Li2BaBe4O6 (P4/ncc): theory against experiment

### Band gap
| source | value | notes |
|---|---|---|
| lab | 3.8 eV | undoped |
| DFT (r2SCAN) | 5.84 eV | calculated |
| hybrid DFT (HSE06) | 6.90 eV | calculated |